clean (100)-oriented TiN surface, surface N atom (bonded to 5 Ti, and to Hf of the adsorbate; 0.1 Å above the adsorbate-free surface's top heavy atom) beside the adsorbed product of the step HfCp(NMe2)3 → Hf(C5H5)(NMe2)2* + NMe2*, coverage 0.86 per nm²; r²SCAN+rVV10 (remark: the program warned about the relaxation's electronic state; the product may have lower forms); shortest bond length N-Ti: 2.13 Å; longest bond length N-Ti: 2.21 Å; bond length N-Hf (to the adsorbate): 2.10 Å
bare Ru(0001) versus dried amorphous SiO2, with strained, exposed Si and 1.4 free OH per nm², initial uptake of tricarbonyl(trimethylenemethane)ruthenium after the inhibitor aniline (100 Pa; a layer with a one-molecule gap in each cell wherever it stays), precursor at 10 Pa; transition-state theory on r²SCAN+rVV10 (no better than guessing on published processes) (remark: this method missed its lab check on sticking probabilities; first steps on ideal surfaces, not a film's selectivity; one patch of a glass that a learned potential made; the slab has a lower form; this approach missed its lab check on selectivity; uptake on Ru(0001) may be too high); log10 of the uptake rate on Ru(0001) over that on dried SiO2 (150 °C): 10.5; log10 of the uptake rate on Ru(0001) over that on dried SiO2 (250 °C): 10.1
gas-phase ion-pair dissociation e⁻ + IO<sub>2</sub> → IO⁺ + O⁻ + e⁻; CCSD(T)//ωB97X-D3(BJ) (remark: not checked against measurements); thermochemical threshold energy at 0 K: 10.81 eV
Rh(110) with one top-layer Rh atom replaced by Pt; rev-vdW-DF2 (remark: run without spin, though it may be magnetic); height of Pt above the clean surface's top atoms: 0.05 Å; displacement of Pt from the lattice site: 0.05 Å; distance from Pt to the nearest Rh: 2.65 Å; Bader charge of Pt: -0.29 e; largest displacement of a host atom: 0.02 Å
SiHCl<sub>2</sub>* dissociation to SiHCl* + Cl* at the (110) surface of tungsten; harmonic transition-state theory on optB88-vdW//rev-vdW-DF2 (remark: the same calculation in rev-vdW-DF2 missed its lab check on barriers; the saddle is mainly another motion than the bond's breaking); log10 of the forward rate constant in s⁻¹ (200 °C): 12.1; log10 of the forward rate constant in s⁻¹ (300 °C): 12.2; log10 of the forward rate constant in s⁻¹ (400 °C): 12.2; log10 of the backward rate constant in s⁻¹ (300 °C, per site at unit coverages): 3.9
HexSH adsorbed on bare α-MoO3(010), coverage 0.77 per nm², intact; r²SCAN+rVV10 (remark: the gap nearly closes, so it's sensitive to the cell and method); shortest nonbonded distance from adsorbate S to surface O: 3.22 Å
CH<sub>3</sub>CHCHCH<sub>2</sub>* dissociation to CH<sub>2</sub>CHCHCH<sub>2</sub>* + H* at the (10-15) surface of ruthenium; r²SCAN+rVV10//rev-vdW-DF2 (remark: the same calculation in rev-vdW-DF2 missed its lab check); activation barrier from the adsorbed reactant: 0.02 eV
AlN(10-10), outermost Al atoms each bonded to one NH<sub>2</sub>, outermost N atoms each bonded to one H, reaction N-AlMe(OiPr)* + H → N-Al(OiPr)(CH2)* + H2 (hydrogen abstraction by a radical; following N-H* + AlMe2(OiPr) → N-AlMe(OiPr)* + CH4; the grafted Al is bonded to one N and one NH2 of the surface), 0.93 nm² cell; rev-vdW-DF2//r²SCAN+rVV10 (remark: not checked against measurements); adsorption energy before reaction (negative if bound): -0.34 eV; reaction energy (from the separated reactants to the separated products): -0.34 eV; reaction energy (from the separated reactants to the adsorbed products, before desorption): -0.39 eV; desorption energy of the gaseous product: 0.05 eV
Cu (Fm-3m), cleavage fracture on a (111) plane decorated with Ta_Cu substitutional defects, 4.52 Ta per nm² or 1 per 4 primitive cells of the plane, neutral cell, cut between atomic planes 2.06 Å apart; r²SCAN+rVV10 on r²SCAN geometries (remark: not checked against measurements); relaxed work of separation (both faces together): 3.78 J/m²
the gas-phase reaction ZnCl(NEtMe) → ZnCl + NEtMe; a collision-limit estimate on r²SCAN-D4//PBE0-D3(BJ) (remark: not checked against measurements); log10 of an upper bound on the high-pressure rate constant in s⁻¹ (200 °C): -10.4; log10 of an upper bound on the high-pressure rate constant in s⁻¹ (300 °C): -5.3; log10 of an upper bound on the high-pressure rate constant in s⁻¹ (400 °C): -1.8
InGaZnO<sub>4</sub> (P2/m), In vacancy (V<sub>In</sub>), Ga and Zn ordered in rows, charge -2, spin 1/2, on the In site with 6 O at a mean 2.19 Å, about Cs symmetry, nucleus: Ga with 5 O at 1.87 to 2.17 Å, 4.8 Å from the atom with the most spin, mean of 2 alike; HSE06; quadrupole coupling eQVzz/h of ⁶⁹Ga: 8.53 MHz; field-gradient asymmetry η: 0.73; net spin on the atom (in its Voronoi cell): 0.000 electrons
bare Si0.5Ge0.5(100), with buckled dimers (p(2×2)), AsH3 adsorbed, 1.22 nm² cell; transition-state theory on rev-vdW-DF2//r²SCAN+rVV10 (remark: not checked against measurements; one random arrangement of the alloy); Arrhenius activation energy of molecular desorption (250 °C): 0.65 eV; log10 of the rate constant of molecular desorption in s⁻¹ (150 °C): 7.8; log10 of the rate constant of molecular desorption in s⁻¹ (250 °C): 9.3; log10 of the rate constant of molecular desorption in s⁻¹ (350 °C): 10.3; log10 of the rate constant of molecular desorption in s⁻¹ (450 °C): 11.0
isolated neutral Fe–Cu atom pair, lowest electronic state found, the interaction energy over the bare nuclei's repulsion; scalar-relativistic r²SCAN (remark: not checked against measurements); screening function (1.2 Å apart): 0.00317; screening function (1.3 Å apart): 0.00212; screening function (1.4 Å apart): 0.00133; screening function (1.5 Å apart): 0.000799; screening function (1.6 Å apart): 0.000424; screening function (1.8 Å apart): -2.94e-05
amorphous oxide of Ga and Zn in the atomic ratio 1:1, O atom (bonded to 1 Ga and 2 Zn at 1.80 to 2.03 Å), defect-free, quenched sample 2; LAK on r²SCAN geometries (remark: such values missed their lab check; a learned potential made the glass); quadrupole coupling C_Q of ¹⁷O: 4.61 MHz
gaseous CoCl2Br, name: bromodichlorocobalt; ωB97X-D3(BJ); Hirshfeld charge on the Co atom: 0.38 e; Hirshfeld charge on each Cl atom: -0.14 e; Hirshfeld charge on the Br atom: -0.10 e; Hirshfeld spin population on the Co atom: 2.89; Hirshfeld spin population on each Cl atom: 0.36; Hirshfeld spin population on the Br atom: 0.40
the reaction SiF3N(CH3)2* → SiF2N(CH3)2* + F* on Si-terminated Mo3Si(110); r²SCAN+rVV10//rev-vdW-DF2 (remark: not checked against measurements); reaction energy (each species adsorbed separately): -0.61 eV